- bare Ir(111) slab, surface Ir atom (bonded to 9 Ir, and to O of the adsorbate; 0.1 Å above the adsorbate-free surface's top heavy atom) beside intact adsorbed SiMe3(OH), coverage 0.98 per nm²: RPBE ΔSCF on r²SCAN+rVV10 geometries (remark: its lab check passed, but had no case like this) Ir 4f7/2 binding energy (referenced to the Fermi level, calibrated to one measured line) 60.63 eV, Ir 4f7/2 binding energy shift relative to the substrate peak -0.18 eV